First-principles data

With PBEsol ΔSCF on r²SCAN+rVV10 geometries, we obtain for a surface Al atom (bonded to 6 Ru and 3 Al, and to 2 C and Ru of the adsorbate; 0.1 Å below the adsorbate-free surface's top heavy atom) beside intact adsorbed tricarbonyl(2,3-dimethylbutadiene)ruthenium on bare RuAl(110) (coverage 1.00 per nm²) (remark: its lab check passed, but had no case like this; at best metastable, as a reacted form is lower) an Al 2p3/2 chemical shift referenced to the substrate's own Al 2p3/2 line of 0.72 eV. With HSE06 ΔSCF on r²SCAN+rVV10 geometries, we obtain for a surface Al atom (bonded to 3 O, and to O of the adsorbate; 0.3 Å above the adsorbate-free surface's top heavy atom) beside intact adsorbed H2O on bare α-Al2O3(0001) (coverage 0.73 per nm²) an Al 2p3/2 chemical shift referenced to the substrate's own Al 2p3/2 line of 0.16 eV.